DFT results

Q: What does HSE06 hybrid DFT give for Sr3La4Se8 (C2/m, monoclinic)?
A: The calculated band gap E_g is 0.00 eV.

Task: estimate the r2SCAN meta-GGA result for Ba2CuO2Cl (R-3m).
Answer: r2SCAN-calculated gap in the absence of spin-orbit effects 2.59 eV

Task: estimate the r2SCAN meta-GGA result for Li6Gd(BO3)3 (lithium gadolinium borate) (P2_1/c, monoclinic).
Answer: maximum sphere-projected spin moment 6.87 μ_B and ΔE (lowest non-altermagnetic order minus lowest altermagnetic order) 0.0 meV per magnetic atom

Q: What does r²SCAN+U+rVV10 give for Co2PuI8 (P-1, triclinic)?
A: The magnetic moment at the Co site is 2.53 μ_B and the magnetic moment at the Pu site is 4.60 μ_B.